| formula | symmetry | case | theory | remark | result |
|---|---|---|---|---|---|
| ZnC4H2O4 | C2/c, No. 15 | P_C defect (next to 1 H), 12.5% P | LDA | - | total magnetic moment per cell 1 μB; highest spin magnetic moment among all atomic sites 0.449 μB |
| NiTa2O6 | P42/mnm | V substituting for Ni, 1 in 4 | PBEsol | doubtful: the moment doesn't fit the electron count, so bands are partly filled on this k-mesh | total magnetic moment per cell 7.441 μB; highest spin magnetic moment among all atomic sites 1.621 μB |
| SrMg2Ti2O7 | Imm2 | neutral Ti vacancy, 24-atom cell | AM05 | doubtful: the moment doesn't fit the electron count, so bands are partly filled on this k-mesh | total magnetic moment per cell 0.745 μB; highest spin magnetic moment among all atomic sites 0.391 μB |
| AgSe2NbO7 | Cmcm, No. 63 | Sb_Se defect, 1 in 8 | r2SCAN+D3(BJ) | - | total magnetic moment per cell 1 μB; highest spin magnetic moment among all atomic sites 0.249 μB |
| CsKSeF6 | P312, No. 149 | Cs_i^{×} defect, 27-atom cell | AM05 | - | total magnetic moment per cell 1 μB; highest spin magnetic moment among all atomic sites 0.181 μB |
| InSb5Te9 | P3m1, No. 156 | Si_Sb defect (site 4 of 5), 6.67% Si | r2SCAN | doubtful: the moment doesn't fit the electron count, so bands are partly filled on this k-mesh | total magnetic moment per cell 0.723 μB; highest spin magnetic moment among all atomic sites 0.102 μB |
| K3H2F | I4/mmm, No. 139 | v_K^{×} defect (next to 4 F and 2 H), 30-atom cell | r2SCAN | - | total magnetic moment per cell 1 μB; highest spin magnetic moment among all atomic sites 0.185 μB |
| CrPt2Pd | P4/mmm, No. 123 | Mn_Cr defect, 1 in 8 | PBEsol | doubtful | total magnetic moment per cell 21.55 μB |
| SnS2 | I-42d, No. 122 | Bi_Sn defect, 1 in 10 | PBEsol | - | total magnetic moment per cell 0.999 μB; highest spin magnetic moment among all atomic sites 0.127 μB |
| CsNa2Bi | R-3m, No. 166 | v_Na^{×} defect, 32-atom cell | r2SCAN | doubtful: the moment doesn't fit the electron count, so bands are partly filled on this k-mesh | total magnetic moment per cell 0.779 μB; highest spin magnetic moment among all atomic sites 0.162 μB |
| Na4RuH6 | R-3c, No. 167 | Rh_Ru defect, 1 in 4 | PBEsol | doubtful | total magnetic moment per cell 0.407 μB; highest spin magnetic moment among all atomic sites 0.067 μB |
| ordered In1.5Ga1.5BAs4 | Pm, No. 6 | Si_In defect (site 1 of 3), 1 in 6 | LDA | doubtful | total magnetic moment per cell 0.000 μB; highest spin magnetic moment among all atomic sites 0.000 μB |
| Cu2ZnSnS4 | I-42m | Ta substituting for Sn, 1 in 4 | r2SCAN | doubtful: the moment doesn't fit the electron count, so bands are partly filled on this k-mesh | total magnetic moment per cell 0.715 μB; highest spin magnetic moment among all atomic sites 0.410 μB |
| BaHfN2 | P4/nmm | Ta substituting for Hf, 1 in 8 | r2SCAN | doubtful | total magnetic moment per cell 0.407 μB; highest spin magnetic moment among all atomic sites 0.051 μB |
| GeSe2 | I-42d, No. 122 | Pd_Ge defect, 1 in 16 | r2SCAN | - | total magnetic moment per cell 2 μB; highest spin magnetic moment among all atomic sites 0.472 μB |
| In7NP6 | Imm2, No. 44 | v_In^{×} defect (site 4 of 4), 28-atom cell | r2SCAN | doubtful: the moment doesn't fit the electron count, so bands are partly filled on this k-mesh | total magnetic moment per cell 1.11 μB; highest spin magnetic moment among all atomic sites 0.528 μB |
| Cd2SnBr6 | C2/m, No. 12 | v_Br^{×} defect (next to 1 Cd and 2 Sn), 36-atom cell | rVV10 | - | total magnetic moment per cell 1 μB; highest spin magnetic moment among all atomic sites 0.203 μB |
| NaAg3S2 | Fd-3m, No. 227 | Ni_Ag defect, 1 in 12 | PBEsol | - | total magnetic moment per cell 1 μB; highest spin magnetic moment among all atomic sites 0.623 μB |
| Sr8AuP5 | I-4, No. 82 | v_Sr^{×} defect (site 1 of 2), 28-atom cell | r2SCAN | - | total magnetic moment per cell 2 μB |
| AgBSe2 | - | neutral Ag-on-Se antisite (3-fold site) in a sheet, 32-atom cell | LDA | - | total magnetic moment per cell 1 μB; highest spin magnetic moment among all atomic sites 0.266 μB |
| Sc2S3 | C2/c, No. 15 | P_S defect (site 1 of 2), 1 in 30 | r2SCAN | - | total magnetic moment per cell 1 μB |
| ordered In0.5Al0.5P0.5As0.5 | P1, No. 1 | v_P^{×} defect (next to 3 Al and 1 In), 32-atom cell | rSCAN | - | total magnetic moment per cell 1 μB; highest spin magnetic moment among all atomic sites 0.098 μB |
| chalcopyrite CuAlSe2 | - | Fe_Cu defect, 1 in 8 | PBEsol | - | total magnetic moment per cell 3.002 μB; highest spin magnetic moment among all atomic sites 2.579 μB |
| Fe3Pt2Ni3 | Pmmm, No. 47 | v_Ni^{×} defect (next to 4 Fe, 4 Ni and 4 Pt), 32-atom cell | BEEF-vdW | doubtful | total magnetic moment per cell 44.66 μB |